First-principles data

- Mg3SiSe4I2 (space group Pnma): r2SCAN ρ 4.21 g cm⁻³, energy above the lowest-energy combination of other phases 37 meV/atom, E_coh per atom 3.33 eV/atom
- Ta7GeTe2 (space group Pmma): PBE average volume per atom 21 Å³/atom
- CuB5Se4 (space group I-4): r2SCAN formation enthalpy 0.1 eV/atom
- thallous bromide (space group R3m): rev-vdW-DF2 formation enthalpy -0.8 eV/atom; vs experiment: TlBr (Pm-3m): formation enthalpy -41.4 kcal/mol (single crystal, 298 K)
- CsSnAsSe4 (space group P-1): r2SCAN+rVV10 ρ 4.72 g cm⁻³, E_coh per atom 3.13 eV/atom
- GdCuZn (space group Pnma): PBE formation enthalpy -0.3 eV/atom
- monoclinic molybdenum dioxide, NM calculation: r2SCAN+U formation enthalpy -1.9 eV/atom; vs experiment: MoO2 (P21/c): formation enthalpy -142.8 kcal/mol, or -2.064 eV/atom
- EuRhSi (space group P4/nmm): PBE average volume per atom 20 Å³/atom
- TiV2C2 (space group R-3m): r2SCAN net spin moment 0.0 μB per atom
- CsCrVCl6 (space group P3m1): r2SCAN+rVV10 net spin moment 0.0 μB per atom
- KVBr3 (space group Imma): r2SCAN+U+rVV10 average volume per atom 28 Å³/atom
- Sr4Co2Fe2O11 (space group Immm): r2SCAN net spin moment 0.0 μB per atom
- Sr2HoNbO6 (space group I4/m): r2SCAN formation enthalpy -3.4 eV/atom
- EuNiAl4Si2 (space group P4/mmm): r2SCAN formation enthalpy -0.5 eV/atom
- BaHf(BO3)2 (space group R-3), start: r²SCAN: GW (G0W0 from r2SCAN) calculated bandgap energy 7.7 eV
- MgB2Te2Cl2 (space group P3m1): r2SCAN+rVV10 average volume per atom 21 Å³/atom
- La2CdSnO6 (space group R3): r2SCAN average volume per atom 14 Å³/atom
- Eu4Sb2O (space group I4/mmm): r2SCAN net spin moment 4.0 μB per atom
- SmCuS2 (space group P21/c): PBE (remark: 4f levels left out) calculated Eg (direct) 1.10 eV
- Ti2Cu5In (space group R-3m): r2SCAN shear modulus of elasticity 50 GPa, Young's modulus of elasticity 134 GPa
- Th2IrSi3 (space group P6/mmm): r2SCAN calculated bandgap energy 0.0 eV
- cubic double perovskite Ba2ScTaO6, ion: O, by: vacancy, directions: 1: r2SCAN (on a learned potential's structures, which DFT didn't relax again where its forces were small, with any size correction from that potential's own relaxations) activation energy for oxygen vacancy hopping 1.30 eV
- Fe3Mo5N8 (space group R3m): r2SCAN net spin moment 0.0 μB per atom
- HfAuGa (space group F-43m): HSE06 calculated bandgap energy 0.8 eV